compound & case & method & remark & result \\
\hline
reaction HCl* → Cl* + H* on Co/Si-terminated CoSi(100) precovered with 8.5 Cl per nm² & supercell area of 1.17 nm² & RPBE//rev-vdW-DF2 & the surface itself rearranges; the layer rearranges into a higher form than its reference, and a lower one may exist & transition-state energy relative to the separately adsorbed products 0.42 eV \\
monolayer GeS (SnS type) & at +4% strain along the armchair axis with the other axis held, in a form with the cell's two metals shifted opposite ways, on the polar form's lattice & r²SCAN & not checked against measurements & energy difference ΔE relative to the polar phase 248.07 meV per 4-atom cell \\
initially bare Cu(100), after adsorbing 3.9 Br per nm² & reaction Br(g) → Br(surface), 1.01 nm² cell & RPBE//r2SCAN+rVV10 & r2SCAN+rVV10 missed its lab check & mean energy of reaction for building up this coverage from zero -2.67 eV \\
first transition state in the aqueous cleavage of the Si-O bond of SiF2-O in the ring SiF2O(SiH2O)4 (a cluster model of SiO2) by water & 3 further explicit waters, in pure water, associative path; at this point: Si-O forms & ωB97M-V/SMD//B3LYP-D4 & - & Wiberg bond index (WBI) for the Si-O bond to the departing group 0.72; IAO charge on the central Si atom 2.01 e; partial charge on the leaving oxygen from intrinsic atomic orbital analysis -1.02 e; Wiberg bond order of the Si–O bond being formed 0.24 \\